Q: What does r²SCAN give for orthorhombic Gd3Ru4Si12 (space group Cmce)?
A: The elastic constant (C11) is 312 GPa, the elastic constant (C12) is 85.2 GPa, the elastic constant (C13) is 84.8 GPa, the elastic constant (C22) is 303 GPa, the elastic constant (C23) is 63.3 GPa and the elastic constant (C33) is 303 GPa.

Q: What does r²SCAN give for orthorhombic LaSc2Y5 (space group Pbam)?
A: The magnetic moment is 0.00 μB/atom.

Q: What does r²SCAN give for hexagonal Ga3La2Si (space group P-6m2)?
A: The mean Bader charge (La) is 1.43 e, the mean Bader charge (Ga) is -0.65 e and the mean Bader charge (Si) is -0.90 e.

Q: What does HSE06 give for orthorhombic LiRbSe4Y2 (space group Cmcm)?
A: The computed least direct gap is 2.50 eV, the computed band gap with spin-orbit coupling is 2.22 eV and the computed least direct gap with spin-orbit coupling is 2.47 eV.